Calculated properties

Formula & Space group & Case & Theory & Remark & Result \\
\hline
In$_5$NAsPSb$_2$ & Pm & - & TM & - & density of states N(E) averaged over approximately E$_F$ ± 0.4 eV 0.118 states/eV per atom \\
Pd5In2Ge & Pbam & Si substituting for In, 1 in 8 & r2SCAN & - & density of states N(E) averaged over approximately E$_F$ ± 0.4 eV 0.347 states/eV per atom \\
BaRhAl6 & P4/mmm & neutral Rh vacancy, 32-atom cell & PBEsol & - & density of states N(E) averaged over approximately E$_F$ ± 0.4 eV 0.373 states/eV per atom \\
ZrCoZn$_4$ & Pmma & neutral Co monovacancy, 24-atom cell & r2SCAN & - & density of states N(E) averaged over approximately E$_F$ ± 0.4 eV 0.503 states/eV per atom \\
Cr$_6$MnFe & P4/mmm & Ni replacing Fe, 1 in 4 & PBEsol & doubtful & density of states N(E) averaged over approximately E$_F$ ± 0.4 eV 1.175 states/eV per atom; DOS spin polarization near E$_F$ 21.24 %; total spin magnetic moment of the cell 8.558 Bohr magnetons; largest local magnetic moment (spin contribution) 1.260 Bohr magnetons \\
Mn$_2$PdNiSb$_2$ & R3m & vanadium replacing Mn (4-fold site), under +2% of biaxial strain in the (0001) plane ({111} on the underlying cubic axes), 25% V & LDA & - & density of states N(E) averaged over approximately E$_F$ ± 0.4 eV 0.528 states/eV per atom; DOS spin polarization near E$_F$ 57.98 %; total spin magnetic moment of the cell 13.99 Bohr magnetons; largest local magnetic moment (spin contribution) 3.668 Bohr magnetons \\
Pu5Os3 & C2/c & La substituting for Pu (6-fold site), 1 in 20 & PBEsol & - & density of states N(E) averaged over approximately E$_F$ ± 0.4 eV 2.750 states/eV per atom; DOS spin polarization near E$_F$ 75.55 %; total spin magnetic moment of the cell 92.23 Bohr magnetons; largest local magnetic moment (spin contribution) 4.572 Bohr magnetons \\
YRh$_2$Zn$_3$ & P6/mmm & - & HSEsol & - & density of states N(E) averaged over approximately E$_F$ ± 0.4 eV 0.400 states/eV per atom \\
Mg$_2$Rh$_5$GaB$_2$ & P4/mbm & Sn replacing Ga, 1 in 4 & r2SCAN+SOC & - & density of states N(E) averaged over approximately E$_F$ ± 0.4 eV 0.252 states/eV per atom \\
Y$_3$MoC$_3$ & Cmcm & - & MN15-L & - & density of states N(E) averaged over approximately E$_F$ ± 0.4 eV 0.416 states/eV per atom \\
HfZrCS & P$\bar{3}$m1 & - & optB88-vdW & - & density of states N(E) averaged over approximately E$_F$ ± 0.4 eV 0.222 states/eV per atom \\
Ba$_2$MoCrO$_6$ & Fm$\bar{3}$m & Al replacing Mo, 1 in 4 & HISS & - & density of states N(E) averaged over approximately E$_F$ ± 0.4 eV 0.070 states/eV per atom; DOS spin polarization near E$_F$ -99.92 %; total spin magnetic moment of the cell 11 Bohr magnetons; largest local magnetic moment (spin contribution) 2.576 Bohr magnetons \\
MgHfAl$_2$ & P4/mmm & neutral Al monovacancy, 32-atom cell & r2SCAN & - & density of states N(E) averaged over approximately E$_F$ ± 0.4 eV 0.319 states/eV per atom \\
Mg$_2$AgGeTe$_4$ & I$\bar{4}$2m & neutral Ge monovacancy, 32-atom cell & r2SCAN+D3(BJ) & - & density of states N(E) averaged over approximately E$_F$ ± 0.4 eV 0.137 states/eV per atom \\
SnPtS$_3$Te & P3m1 & neutral Te monovacancy, 24-atom cell & v2-sregTM & - & density of states N(E) averaged over approximately E$_F$ ± 0.4 eV 0.308 states/eV per atom \\
Nb$_{14}$WPt & Cmmm & - & optB88-vdW & - & density of states N(E) averaged over approximately E$_F$ ± 0.4 eV 1.034 states/eV per atom \\